W₂TaVC₄ in R-3m, No. 166 by MACE-MPA-0 (machine-learned potential) => c44 199.1 GPa, Poisson's ratio νH in the Hill approximation 0.319, polycrystalline P-wave velocity 6.584 km/s, transverse elastic wave velocity in the polycrystal 3.396 km/s, Debye temperature (elastic) 521.2 K
CaLiScIn in F-43m by optB88-vdW => c44 38.65 GPa, Poisson's ratio νH in the Hill approximation 0.237, polycrystalline P-wave velocity 4.680 km/s, transverse elastic wave velocity in the polycrystal 2.747 km/s, Debye temperature (elastic) 312.2 K
AgHg2AlSe4 in I-42m by PET-OMAD-S (machine-learned potential) => c44 22.45 GPa, Poisson's ratio νH in the Hill approximation 0.366, polycrystalline P-wave velocity 3.351 km/s, transverse elastic wave velocity in the polycrystal 1.542 km/s, Debye temperature (elastic) 173.8 K
SrAg₂Al₃ in P6/mmm, No. 191 by PET-MAD-S 1.6 (machine-learned potential) => c44 38.65 GPa, Poisson's ratio νH in the Hill approximation 0.265, polycrystalline P-wave velocity 4.661 km/s, transverse elastic wave velocity in the polycrystal 2.638 km/s, Debye temperature (elastic) 319.8 K
Rh₄PtAl₅ in P4/mmm, No. 123 by PET-MAD-S 1.6 (machine-learned potential) => c44 110.2 GPa, Poisson's ratio νH in the Hill approximation 0.299, polycrystalline P-wave velocity 5.536 km/s, transverse elastic wave velocity in the polycrystal 2.964 km/s, Debye temperature (elastic) 414.0 K
ScZrCu₂Ga₂ in P-6m2, No. 187 by PET-MAD-S 1.6 (machine-learned potential) => c44 67.20 GPa, Poisson's ratio νH in the Hill approximation 0.274, polycrystalline P-wave velocity 5.163 km/s, transverse elastic wave velocity in the polycrystal 2.880 km/s, Debye temperature (elastic) 373.8 K
Au₂HgSiTe₄ in I-42m, No. 121 by DFT (PBEsol) => c44 24.33 GPa, Poisson's ratio νH in the Hill approximation 0.369, polycrystalline P-wave velocity 3.118 km/s, transverse elastic wave velocity in the polycrystal 1.419 km/s, Debye temperature (elastic) 152.8 K
Ba2AgCuP2 in P-6m2 by HSE06 hybrid DFT => c44 33.90 GPa, Poisson's ratio νH in the Hill approximation 0.237, polycrystalline P-wave velocity 4.315 km/s, transverse elastic wave velocity in the polycrystal 2.534 km/s, Debye temperature (elastic) 286.1 K
CaAl₂La in Fm-3m, No. 225 by r2SCAN meta-GGA => c44 51.41 GPa, Poisson's ratio νH in the Hill approximation 0.229, polycrystalline P-wave velocity 4.863 km/s, transverse elastic wave velocity in the polycrystal 2.884 km/s, Debye temperature (elastic) 318.1 K
CaSnN₂ in I-42d, No. 122 by HSE06 hybrid DFT (remark: doubtful: the cell is unstable against strain in DFT) => c44 68.54 GPa, Poisson's ratio νH in the Hill approximation 0.337, polycrystalline P-wave velocity 5.236 km/s, transverse elastic wave velocity in the polycrystal 2.595 km/s, Debye temperature (elastic) 345.3 K
LuZrSbO₆ in P312, No. 149 by SevenNet-0 (machine-learned potential) => c44 75.60 GPa, Poisson's ratio νH in the Hill approximation 0.297, polycrystalline P-wave velocity 5.850 km/s, transverse elastic wave velocity in the polycrystal 3.144 km/s, Debye temperature (elastic) 441.9 K
ScPdZnSn in F-43m, No. 216 by DFT (PBEsol) => c44 49.97 GPa, direction-averaged ωp 5.396 eV, orientationally averaged ρλ figure of merit 11.83 10⁻¹⁶ Ω m², Poisson's ratio νH in the Hill approximation 0.412
CdZn₄STe₄ in I-4, No. 82 by MACE-MPA-0 (machine-learned potential) => c44 27.89 GPa, Poisson's ratio νH in the Hill approximation 0.310, polycrystalline P-wave velocity 3.681 km/s, transverse elastic wave velocity in the polycrystal 1.933 km/s, Debye temperature (elastic) 209.8 K
PbZnSSe in P3m1, No. 156 by PET-OMAD-S (machine-learned potential) => c44 24.43 GPa, Poisson's ratio νH in the Hill approximation 0.305, polycrystalline P-wave velocity 3.521 km/s, transverse elastic wave velocity in the polycrystal 1.865 km/s, Debye temperature (elastic) 213.0 K
CaZn₂GaSi in I-4m2, No. 119 by SevenNet-0 (machine-learned potential) => c44 9.71 GPa, Poisson's ratio νH in the Hill approximation 0.419, polycrystalline P-wave velocity 4.029 km/s, transverse elastic wave velocity in the polycrystal 1.501 km/s, Debye temperature (elastic) 189.7 K
Sr₂Al₃Ge in R-3m, No. 166 by MACE-MPA-0 (machine-learned potential) => c44 31.52 GPa, Poisson's ratio νH in the Hill approximation 0.225, polycrystalline P-wave velocity 4.769 km/s, transverse elastic wave velocity in the polycrystal 2.841 km/s, Debye temperature (elastic) 327.5 K
ZnSnTeO₆ in P312, No. 149 by MACE-MPA-0 (machine-learned potential) => c44 28.82 GPa, Poisson's ratio νH in the Hill approximation 0.333, polycrystalline P-wave velocity 5.310 km/s, transverse elastic wave velocity in the polycrystal 2.660 km/s, Debye temperature (elastic) 384.6 K
TiRuNiAl in P4mm, No. 99 by MACE-MPA-0 (machine-learned potential) => c44 82.89 GPa, Poisson's ratio νH in the Hill approximation 0.302, polycrystalline P-wave velocity 6.392 km/s, transverse elastic wave velocity in the polycrystal 3.405 km/s, Debye temperature (elastic) 475.4 K
HfNb₂CN₂ in I4mm, No. 107 by MACE-MPA-0 (machine-learned potential) => c44 92.47 GPa, Poisson's ratio νH in the Hill approximation 0.306, polycrystalline P-wave velocity 6.943 km/s, transverse elastic wave velocity in the polycrystal 3.673 km/s, Debye temperature (elastic) 543.6 K
AgCu₂GaO₄ in I-42m, No. 121 by SevenNet-0 (machine-learned potential) => c44 23.22 GPa, Poisson's ratio νH in the Hill approximation 0.402, polycrystalline P-wave velocity 4.375 km/s, transverse elastic wave velocity in the polycrystal 1.774 km/s, Debye temperature (elastic) 260.4 K
Nb7Pt in P4/mmm by SG4 => c44 70.76 GPa, Poisson's ratio νH in the Hill approximation 0.336, polycrystalline P-wave velocity 5.447 km/s, transverse elastic wave velocity in the polycrystal 2.709 km/s, Debye temperature (elastic) 351.1 K
ScInAlN₃ in P3m1, No. 156 by PET-OMAD-S (machine-learned potential) => c44 102.9 GPa, Poisson's ratio νH in the Hill approximation 0.260, polycrystalline P-wave velocity 7.880 km/s, transverse elastic wave velocity in the polycrystal 4.486 km/s, Debye temperature (elastic) 674.5 K
FeCo₂Sn₄ in I4/mmm, No. 139 by MACE-MPA-0 (machine-learned potential) => c44 19.59 GPa, Poisson's ratio νH in the Hill approximation 0.351, polycrystalline P-wave velocity 3.538 km/s, transverse elastic wave velocity in the polycrystal 1.697 km/s, Debye temperature (elastic) 218.1 K
FeCoAl₂ in Fm-3m, No. 225, under an applied pressure of 15 GPa by DFT (PBEsol) => c44 185.2 GPa, Poisson's ratio νH in the Hill approximation 0.249, polycrystalline P-wave velocity 8.369 km/s, transverse elastic wave velocity in the polycrystal 4.840 km/s, Debye temperature (elastic) 728.0 K